First-principles data

V<sub>5</sub>Ge in P-62m; OFR2 (remark: doubtful: it includes the strain energy of another functional's geometry); heat of formation 0.0 eV/atom
La12PdAuIn4 in P-62m; PET-OMat-S (machine-learned potential); heat of formation -0.4 eV/atom
MgLaAgSi<sub>2</sub> in I-4m2; TPSS; heat of formation -0.5 eV/atom
S<sub>2</sub>I in C2/m; PET-OMat-S+D3(BJ) (machine-learned potential); heat of formation 0.0 eV/atom
RhMnSe<sub>4</sub> in C2/m; MACE-MPA-0 (machine-learned potential) (remark: doubtful: it includes the strain energy of another functional's geometry); heat of formation -0.4 eV/atom
TiSnTaSe<sub>6</sub> in P3m1; r2SCAN+rVV10; heat of formation -0.9 eV/atom
CsHfBr<sub>3</sub> in P6<sub>3</sub>/mmc; r²SCAN; heat of formation -1.6 eV/atom
NpPt<sub>2</sub> in Fd-3m; PBEsol; heat of formation -0.5 eV/atom
CuScO2 in Fdd2; PBEsol; heat of formation -2.2 eV/atom
Mn<sub>4</sub>CoAl<sub>5</sub> in P4/mmm; PBEsol; heat of formation -0.3 eV/atom
VFe<sub>4</sub>AlSi<sub>2</sub> in R3m, R3m configuration, 25% heteroatomic pairs; r²SCAN; heat of formation -0.3 eV/atom
TiW<sub>5</sub>Al<sub>2</sub> in P-4m2; SCAN; heat of formation -0.1 eV/atom
Sr<sub>2</sub>Ca<sub>2</sub>AsBiO in I4mm; r²SCAN; heat of formation -1.9 eV/atom
Y<sub>2</sub>Sn<sub>3</sub> in Cmcm; r2SCAN+SOC; heat of formation -0.6 eV/atom
Ta<sub>3</sub>Ir<sub>4</sub>Al in P4/mmm; MACE-MPA-0 (machine-learned potential); heat of formation -0.7 eV/atom
GaAs5 in Cc; optB88-vdW; heat of formation 0.0 eV/atom
TiRhCoGe in R3m; PBEsol; heat of formation -0.6 eV/atom
SrNiPb<sub>2</sub> in Cmcm; r²SCAN; heat of formation -0.3 eV/atom
ZrTaTi<sub>2</sub>Si<sub>4</sub> in Pmmm; r2SCAN+rVV10 (remark: doubtful: it includes the strain energy of another functional's geometry); heat of formation -0.5 eV/atom
Hg5SSeTe3 in R3m, #160; PET-MAD-S 1.6 (machine-learned potential); heat of formation -0.2 eV/atom
Cs<sub>2</sub>Na<sub>2</sub>ZrSe<sub>4</sub> in C222; TPSS (remark: doubtful: it includes the strain energy of another functional's geometry); heat of formation -1.3 eV/atom
ordered Si<sub>0.75</sub>Ge<sub>0.25</sub>C in Cm, Cm configuration, 38% heteroatomic pairs; HSE06; heat of formation -0.1 eV/atom
Mg<sub>5</sub>Zn in Amm2; HSE06; heat of formation 0.0 eV/atom
Ti<sub>5</sub>W<sub>3</sub>C<sub>2</sub>N<sub>2</sub> in C2; PBEsol; heat of formation -0.8 eV/atom